{"formula": "CsCo2P2", "sg": "I4/mmm", "xc": "r2SCAN meta-GGA", "elastic tensor component C11 [GPa]": 148, "elastic tensor component C12 [GPa]": 39.2, "elastic tensor component C13 [GPa]": 29.5, "elastic tensor component C33 [GPa]": 88.2, "elastic tensor component C44 [GPa]": 35.0, "elastic tensor component C66 [GPa]": 71.1}